- In3GaSe2S2 in R3m, +2% biaxial strain in the (0001) plane: HSE06+D3(BJ) lowest optical phonon at the zone centre (negative if imaginary) 24.45 cm⁻¹
- CuSrGe in P-6m2: DFT (LDA) density of states within about 0.2 eV of the Fermi level 0.615 states/eV per atom, mean Fermi velocity 4.631 10⁵ m/s
- WSiO4 in I4_1md, lattice fixed to that of RuWO4: DFT-PBEsol lowest optical phonon at the zone centre (negative if imaginary) -273.9 cm⁻¹
- Sn2Si3C4Ge in R3m, under 3 GPa pressure: DFT-PBEsol volume 14 Å³/atom